First-principles data

otherwise H-covered Si(001)-2×1 with rebonded SB steps, reaction SiH3CH3(g) → SiH2CH3* + H* (dissociative adsorption) at the two atoms of the upper terrace's last dimer (bare Si and bare Si), 4.73 nm² cell
functional: transition-state theory on HSE06-D3(BJ)//r²SCAN+rVV10 with a CCSD(T) cluster correction
remark: r2SCAN+rVV10 missed its lab check on barriers
log10 of the rate of crossing the barrier in s⁻¹ (from the gas at 1 Torr, per free site, 400 °C): 0.7
log10 of the rate of crossing the barrier in s⁻¹ (from the gas at 1 Torr, per free site, 600 °C): 1.0
log10 of the rate of crossing the barrier in s⁻¹ (from the gas at 1 Torr, per free site, 800 °C): 1.2
log10 of the rate of crossing the barrier in s⁻¹ (from the gas at 1 Torr, per free site, 1000 °C): 1.3
log10 of the rate constant of crossing the barrier in s⁻¹ (from the adsorbed state, 400 °C): 10.1

SiO2(101) surface in the α-cristobalite phase with a silanol number of 4.9 OH/nm² (single silanols), etch step (*O)3SiF + NH3(g) → (*O)2SiF(NH2) + *OH (NH3 breaking the Si-O back bond), supercell cross-section 1.63 nm²
functional: transition-state theory on HSE06-D3(BJ)//r²SCAN+rVV10 with a ωB97M-V cluster correction
remark: r2SCAN+rVV10 missed its lab check on barriers; a higher saddle may lie on the way
log10 of the rate of crossing the barrier in s⁻¹ (from the gas at 1 Torr, per free site, 250 °C): -9.0
log10 of the rate of crossing the barrier in s⁻¹ (from the gas at 1 Torr, per free site, 600 °C): -4.5
log10 of the rate constant of crossing the barrier in s⁻¹ (from the adsorbed state, 25 °C): -19.1
log10 of the rate constant of crossing the barrier in s⁻¹ (from the adsorbed state, 250 °C): -5.8
log10 of the rate constant of crossing the barrier in s⁻¹ (from the adsorbed state, 600 °C): 1.2